Computed values

Crystal, Space group, System, Functional, Remark, Result, experiment
Sr5In4Al, No. 123, -, DFT (PBEsol), doubtful, c-axis lattice parameter 19.84 Å, -
Pd, Fm-3m, -, DFT (PBE), -, B0 171 GPa, "bulk modulus = 193.06 GPa (cubic, 298 K)"
Cu2InGaO4, No. 164, uniaxially strained by +1.5% along [0001], MACE-MPA-0+D3(BJ) (machine-learned potential), -, elastic strain energy 2.525 meV atom⁻¹; uniaxial tensile stress (negative in compression) 4.278 GPa, -
K2CdZnSb2, P-6m2, -, DFT (PBEsol), -, frequency of the lowest Γ-point optical mode (negative values denote imaginary frequencies) 20.54 cm⁻¹, -
Ga4N3Sb, No. 156, P = 2 GPa, SevenNet-0 (machine-learned potential), -, mean atomic volume 15.1 Å³/atom, -
rutile HfO2, -, -, DFT (PBE), -, ρ 9.161 g cm⁻³; avg. NN distance rNN 2.097 Å; length of lattice vector a 4.861 Å; c-axis lattice parameter 3.229 Å; shortest distance between hafnium and a neighbouring atom 2.097 Å, HfO2 (phase not stated): density = 10 g/cm³
B2 CoFe, No. 221, -, EAM (force field), -, longitudinal acoustic velocity (polycrystalline average) 5.772 km s⁻¹; vt (polycrystal) 2.857 km s⁻¹; elastic-constant Debye temperature TD 424.5 K, -
Sb3As, No. 166, "biaxial ε∥ = -1.5%, (0001) plane", DFT-LDA, -, average in-plane stress (tensile positive) -1.577 GPa, -
K2SnTe3, No. 64, "biaxial ε∥ = -1.5%, (010) plane", PBE+D3, -, theoretical smallest direct gap 0.860 eV, -
ReWSe2Te2, No. 187, -, rev-vdW-DF2, -, electronic density of states near the Fermi level (within about 0.2 eV) 0.434 states/eV per atom, -
MoTe2, No. 58, -, DFT (PBEsol), -, theoretical bandgap 0.00 eV, MoTe2 (2H): band gap = 1.0 eV (approximate value)
HfTiS4, No. 164, uniaxially strained by +1.2% along [0001], PBE+D3(BJ), -, length of lattice vector a 3.491 Å; c-axis lattice parameter 11.41 Å; ρ 4.890 g cm⁻³; avg. NN distance rNN 2.478 Å; minimum first-shell distance around Ti 2.440 Å; maximum first-shell Ti–neighbour separation r_max 2.440 Å, -
W3MoSe8, P-6m2, -0.75% uniaxial strain along [1-100], GFN1-xTB (tight binding), -, mean atomic volume 18.9 Å³/atom, -
Cd2SSe, No. 156, "+3% equibiaxial strain in (11-20), other strain components zero", DFT (PBEsol), without LO-TO splitting, highest optical phonon frequency at Γ 238 cm⁻¹, -
NiAs-type NiBi, -, -, PET-OMAD-S (machine-learned potential), -, frequency of the lowest Γ-point optical mode (negative values denote imaginary frequencies) 95.24 cm⁻¹, -
Sr2NiWO6, No. 124, -, DFT-LDA, not the ground state, net magnetic moment μ 0.10 Bohr magnetons per atom, -